[r²SCAN+D4] HgMoO4 (space group I4_1/amd, #141): total magnetic moment per atom = 0.00 μB/atom
[DFT (r2SCAN)] Sr2Pt (space group Pnma, #62): total magnetic moment per atom = 0.00 μB/atom
[DFT (r2SCAN)] Sr2Pd2SiP (space group P-6m2, #187): total magnetic moment per atom = 0.00 μB/atom
[DFT (r2SCAN)] YAgAl3 (space group I-4m2, #119): total magnetic moment per atom = 0.00 μB/atom
[DFT-LDA] ZrTiO4 (space group Pca2_1, #29): total magnetic moment per atom = 0.00 μB/atom
[r²SCAN+rVV10] GeAsP (space group Pmc2_1, #26): total magnetic moment per atom = 0.00 μB/atom
[r²SCAN+rVV10] Tl3InCl4 (space group P4mm, #99): total magnetic moment per atom = 0.00 μB/atom
[DFT (r2SCAN)] Na2Sr2Pd (space group I4/mmm, #139): total magnetic moment per atom = 0.05 μB/atom